Q: What does r²SCAN+rVV10 give for bis(2,4-dimethylpentadienyl)ruthenium adsorbed on a-SiO₂ with an OH site density of 4.1 sites/nm² (simulation cell cross-section 1.45 nm²) (remark: one patch of a glass that a learned potential made; the slab has a lower form)?
A: The change in the surface-normal dipole moment per cell on adsorption, positive if its positive end is on the vacuum side is 0.36 e Å, the ZPE correction to the adsorption energy is 0.05 eV and the entropy change on adsorption (harmonic approximation, 250 °C, 1 bar) is -192 J/(mol K).

Q: What does HSE06+rVV10 on r²SCAN+rVV10 geometries give for Ir/1H-WSe₂ free-standing monolayer with two adjacent top-face Se monovacancies (one Ir atom) (remark: the same calculation in r2SCAN+rVV10 missed its lab check)?
A: The maximum binding energy over all sites, relative to the free atom (positive = bound) is 6.12 eV, the saddle-point energy for permeation relative to the free atom is -2.29 eV, the relative energy of the deepest site (zero: adatom on pristine sheet) is -3.61 eV and the E_TS for penetration vs. adatom on the pristine sheet is 0.22 eV.

Q: What does ωB97M-V//ωB97X-D3(BJ) give for the gas-phase dissociative ionization e⁻ + CHBrI → CBrI⁺ + H + 2 e⁻ (remark: not checked against measurements)?
A: The thermodynamic threshold (T = 0 K) is 12.30 eV.

Task: estimate the r²SCAN+rVV10//rev-vdW-DF2 result for the reaction cyclo[C(CH2CH3)(SiCl)CHCHCHCH]* → (EtCp)* + SiCl* on Si-terminated NiSi2(111) (remark: not checked against measurements).
Answer: energy change of the surface reaction, each species adsorbed on its own 0.29 eV

Task: estimate the r²SCAN+rVV10 result for the reaction C4H12NOSi* + H2O → C4H13NOSi + OH* at a full inhibitor layer of bis(dimethylamino)dimethylsilane (bound by SiMe2(NMe2)2 + H* → SiC4H12N* + C2H7N; 1.4 per nm²) on Cu₂O(100) model of the Cu native oxide, with 5.6 bridging OH sites per nm² (simulation cell cross-section 1.43 nm²).
Answer: r(O–Cu) for the bond formed, product structure 1.85 Å

Q: What does LAK on r²SCAN geometries give for an H on metal at an O vacancy holding one H (charge -1; with two electrons trapped on metals) in amorphous In-Zn oxide (In:Zn = 1:2) (remark: such values missed their lab check, which had only other elements; a learned potential made the glass; most sites may ionize in a larger cell; most sites are probably less stable than at charge +1)?
A: The ²H quadrupole coupling e²qQ/h (C_Q), average magnitude over 4 sites is 0.050 MHz, the smallest ²H NMR quadrupolar coupling magnitude C_Q in a set of 4 sites is 0.038 MHz, the largest absolute ²H quadrupole coupling constant C_Q among 4 sites is 0.062 MHz and the 1σ dispersion in the magnitude of C_Q (e²qQ/h) for ²H over 4 sites is 0.012 MHz.

Task: estimate the r²SCAN-D4//ωB97X-D3(BJ) result for electron-attachment-induced OH loss from gas-phase CF₃COOH giving CF₃CO⁻ (parent molecule: trifluoroacetic acid) (remark: not checked against measurements).
Answer: thermodynamic threshold (T = 0 K) 3.21 eV

Task: estimate the HSE06 ΔSCF on r²SCAN geometries result for the In_{As} defect in CuAu-I ordered InGaAs₂ (space group P-4m2) (In and Ga in alternate (001) planes (the real alloy is mostly random), charge 0, atom: As with 2 Ga at 2.51 Å and 2 In at 2.69 to 2.74 Å, 3.9 Å from the defect) (remark: such values missed their lab check; one k-point can split like atoms by about 0.3 eV).
Answer: As 3d XPS chemical shift relative to the defect-free host 0.14 eV

Task: estimate the DD-PBE0 on HSE06 geometries result for the V_{N} defect in h-boron nitride (at the measured lattice, charge 0, spin 1/2, about Cs symmetry, nucleus: N with 3 B at 1.44 to 1.45 Å, 4.38 Å from the atom with the most spin, mean of 2 alike).
Answer: isotropic part of the nitrogen-14 hyperfine tensor 1.59 MHz, nitrogen-14 anisotropic hyperfine parameter (A∥ − a)/2 0.43 MHz, ¹⁴N quadrupole coupling constant e²qQ/h -0.10 MHz and N↑ − N↓ in the atom's Voronoi cell 0.009 electrons

Task: estimate the PBEsol on r²SCAN+rVV10 geometries result for rutile TiO2 with 2 Ga for Ti and 1 O vacancy in 8 formula units (lowest arrangement found, (110) film clamped to the lattice of SnO2, space group P1, the ideal rutile cell's axes a ≤ b) (remark: this method missed its lab check; for one orientation of the dopants).
Answer: optical dielectric constant along the a axis 5.69, high-frequency dielectric constant along b 5.83 and high-frequency dielectric constant along c 6.39

Task: estimate the scalar-relativistic PBE0 result for the aluminum–selenium neutral-atom pair in isolation (most stable electronic state found, E = 0 for the dissociated atoms) (remark: not checked against measurements).
Answer: E_int at R = 2 Å -3.495 eV

Task: estimate the r²SCAN+rVV10 result for an inhibitor layer of tris(dimethylamino)(methyl)silane (bound by SiMe(NMe2)3 + H* → SiC5H15N2* + C2H7N) on a-Al₂O₃ with an OH site density of 7.2 sites/nm² (1.11 nm² supercell, coverage of 0.9 molecules/nm²) (remark: one patch of a glass that a learned potential made; the slab has a lower form).
Answer: mean interatomic distance of the Si-O bonds to the surface 1.60 Å, mean fragment charge (Bader) for the largest adsorbed piece of a molecule 0.90 e and shift in the slab cell's dipole moment on inhibitor coverage, relative to the uninhibited surface (positive end towards vacuum counted as positive) 0.22 e Å

Q: What does LAK on r²SCAN geometries give for a Ga atom (bonded to 4 O and 1 H; to 4 O without the defect; 2.15 Å from the defect) at interstitial H (charge -1; as H on metal; nearest metals In at 1.8 Å, In at 2.0 Å, Ga at 2.1 Å, In at 2.6 Å and In at 3.5 Å) in amorphous In-Ga-Zn oxide (In:Ga:Zn = 4:2:3) (remark: such values missed their lab check; a learned potential made the glass; usually not the lowest form at this charge)?
A: The ⁷¹Ga NMR quadrupolar coupling parameter C_Q is -7.0 MHz.

Task: estimate the r²SCAN+rVV10 result for the reaction Si-O + HBr → Si-Br + H-O of one molecule with one Si-O bond in glassy Si₂N₂O (state: product, site: one bond picked for low E_TS, r = 1.62 Å, attacked Si coordination: 2 O + 2 N, leaving O coordination: 2 Si at 120° to the bond) (remark: a learned potential made the glass; the attacked bond doesn't fully break).
Answer: attacked-Si Bader charge 3.09 e, AIM charge on the departing oxygen atom -1.59 e, atoms-in-molecules (AIM) net charge of the molecule's bromine -0.70 e and Bader charge on the transferred H atom 0.70 e

Q: What does r²SCAN-D4/SMD//B3LYP-D4 give for the aqueous cleavage of the Si-B bond of Si(OH)3-BH3⁻ (a cluster model of boron-doped silicon) by water (pure water, 3 explicit water molecules added, direct reaction, no adduct formed) (remark: this method missed its lab check)?
A: The free energy of activation ΔG_act (25 °C, max. rise from reactants or any prior minimum) is 111.1 kJ/mol and the log10 of the Eyring rate constant per bond (s⁻¹) in pure water at 25 °C is -6.7.

Task: estimate the TASK result for near-interface N vacancy in Si₃N₄/Si(111) (z = 5.1 Å into a-Si₃N₄ (z = 0 at interface 2), bonding neighbors: 3 Si) (remark: one site in one model; one charge is only metastable; not converged with the cell's size; the same calculation in HSE06 missed its lab check).
Answer: Fermi energy relative to the Si VBM at which charge states +1 and 0 are equally stable 1.57 eV

Task: estimate the RPBE result for the B_{N} defect in WC-type tantalum nitride (remark: not checked against measurements).
Answer: P_min, lowest principal value of the elastic dipole tensor P_ij (P > 0 for expansion) 5.4 eV, intermediate principal elastic dipole component (sign convention: positive = expansive) 8.5 eV and P_1 (elastic dipole principal values ordered P_1 ≥ P_2 ≥ P_3, positive for dilatation of the crystal) 8.5 eV

Task: estimate the optB88-vdW//r²SCAN+rVV10 result for the reaction APTES → C9H22NO3Si* + H* (by N-H scission; APTES = (3-aminopropyl)triethoxysilane) on a-HfO₂ with an OH site density of 6.7 sites/nm² (simulation cell cross-section 1.19 nm²) (remark: r2SCAN+rVV10 missed its lab check on barriers; a higher saddle may lie on the way; an unconfirmed saddle; one patch of a glass that a learned potential made).
Answer: surface reaction barrier starting from the adsorbed state 1.17 eV and transition-state energy relative to the separated reactants -0.99 eV

Q: What does PBEsol + Landauer transport give for the D022 Al3Nb(112) / 7 atomic planes of Ta-terminated rock-salt TaN(111) / D022 Al3Nb(112) junction (layers given from bottom to top, coincidence supercell of 3:10:3 surface cells, strain ≤ 1.4%, close-packed directions rotated by 28° then 28° from one crystal to the next, both leads in the same orientation) (remark: the same calculation in r2SCAN missed its lab check on sharp joins of pure metals; an idealized interface; sensitive to the cell, as the crystal has few channels; a lower structure may exist)?
A: The specific resistance (resistance × area) is 17.0 fΩ m², the average electron reflection coefficient is 64.5 % and the areal Landauer conductance is 0.03804 ×10¹⁵ S/m².

Q: What does ωB97M-V//ωB97X-D3(BJ) give for gaseous Hf(NMe2)(OH)⁻ (anion of: (dimethylamido)(hydroxo)hafnium)?
A: The ground-state spin multiplicity (2S + 1) is 2.

Task: estimate the B3LYP-D4/C-PCM result for the first intermediate in the aqueous cleavage of the Si-O bond of SiF2-O in the ring SiF2O(SiH2O) (a cluster model of strained SiO2) by HF2⁻ (3 further explicit waters, etchant at 1 mol/L, associative path; at this point: adduct).
Answer: Si–O(leaving group) distance 1.704 Å

Task: estimate the harmonic transition-state theory on RPBE//rev-vdW-DF2 result for splitting of chemisorbed SiBr₂Cl₂ into adsorbed SiBrCl₂ and a bromine adatom on Si-terminated C54-type TiSi₂(111).
Answer: common logarithm of the rate constant of the back reaction in s⁻¹ per site, at 300 °C and unit coverages 1.9 and log10 of the reactive sticking probability at 300 °C -12.6

Q: What does r²SCAN+rVV10 give for wurtzite AlN with Si on 8.33% of the cation sites and C on 8.33% of the anion sites (0 GPa, Al₄₄Si₄C₄N₄₄ quasirandom supercell, single configuration, one polar domain) (remark: this method missed its lab check)?
A: The piezo coefficient d33 is 5.2 pm/V, the piezo coefficient d31 is -2.1 pm/V, the piezo coefficient d15 is -2.4 pm/V and the substrate-clamped piezoelectric response d33,f along c is 4.02 pm/V.

Task: estimate the LDA on r²SCAN+rVV10 geometries result for a free-standing ZrO₂ slab (parent phase: polar orthorhombic Pca21, orientation: (010), cation layers: 2) (polar axis: c, adsorbates: none) (remark: not checked against measurements).
Answer: parent-crystal ΔE vs. bulk monoclinic (P21/c) 40.1 meV per cation

Task: estimate the RPBE//rev-vdW-DF2 result for dissociation of adsorbed CH₃C(CH₂)CH₃ into CH₃C(CH₂)CH₂* and H* on Si-terminated t-MoSi₂(112) (tetragonal) (remark: not checked against measurements).
Answer: energy change of the surface reaction, each species adsorbed on its own -0.18 eV

Q: What does HSE06 on r²SCAN+rVV10 geometries give for antipolar Pbca-HfO₂ with 18.8% of the host cations replaced by indium and 4.69% of the oxygen sites left vacant to compensate (zero stress, one Hf₂₆In₆O₆₁ special quasirandom structure (SQS)) (remark: not checked against measurements)?
A: The computed band gap (counting any defect levels) is 4.50 eV.

Task: estimate the r²SCAN result for an unsupported nanowire of diameter 0.85 nm with its axis along [2-1-10], made of tungsten carbide (space group P-6m2) (modeled as a periodic W₈C₈ cell of 16 atoms) (remark: this method missed its lab check on elements' work functions; magnetic here, unlike the bulk, perhaps spuriously).
Answer: work function 4.76 eV

Q: What does a collision-limit estimate on ωB97M(2)//PBE0-D3(BJ) give for the gas-phase reaction BiH2Et → BiH2 + Et (remark: not checked against measurements)?
A: The log10 of an upper bound on the high-pressure rate constant in s⁻¹ at 200 °C is -2.7, the log10 of an upper bound on the high-pressure rate constant in s⁻¹ at 300 °C is 1.0 and the log10 of an upper bound on the high-pressure rate constant in s⁻¹ at 400 °C is 3.6.

Q: What does r²SCAN+rVV10 give for an O atom (bonded to S, and to Ir of the surface) of intact adsorbed SO2 on clean Ir(111) (surface coverage 0.98 nm⁻²)?
A: The O–S bond length is 1.54 Å, the adsorbate–surface O–Ir bond length is 2.14 Å and the height along the surface normal, measured from the adsorbate-free slab's topmost heavy atom is 2.1 Å.

Q: What does r²SCAN + SOC give for NbCoSi (space group Pnma) (r²SCAN meta-GGA geometry, axes labelled c, a, b from longest to shortest)?
A: The G/A (ballistic) across (001) is 0.155 ×10¹⁵ S/m², the G/A (ballistic) across (100) is 0.134 ×10¹⁵ S/m², the G/A (ballistic) across (010) is 0.190 ×10¹⁵ S/m², the G/A (ballistic) across (110) is 0.174 ×10¹⁵ S/m², the G/A (ballistic) across (101) is 0.146 ×10¹⁵ S/m² and the G/A (ballistic) across (011) is 0.185 ×10¹⁵ S/m².

Q: What does r²SCAN give for an O atom (bonded to 4 In; to 3 In without the defect; 2.58 Å from the defect) at an O vacancy holding one H (charge -1; as H on metal; the missing O was bonded to 2 In and 2 Zn; nearest metals Zn at 1.9 Å, In at 2.1 Å, In at 2.1 Å, Zn at 2.5 Å and In at 3.2 Å) in In-Ga-Zn oxide (amorphous, 5:1:6 metal atomic ratio) (remark: not checked against measurements; a learned potential made the glass; it may ionize in a larger cell; metals trap two of the electrons, and in HSE06 such forms are almost never as stable as charge +1; without the cell's charged background, about 0.2 eV higher per unit of positive charge; with the core hole its sign may differ)?
A: The O 1s XPS binding energy shift (initial-state approximation) referenced to the mean of all O sites in the defect-free film is 0.24 eV and the O 1s binding energy shift in the initial-state approximation, relative to the same atom without the defect is 0.47 eV.

Task: estimate the PBEsol result for the band of the N-H stretch of weakly hydrogen-bonded NH bonded to three Al (6 modes per cell) on AlN(10-10), with one NH2 on each top Al and one H on each top N (0.9 nm² cell).
Answer: harmonic vibrational frequency (intensity-weighted average) 3146 cm-1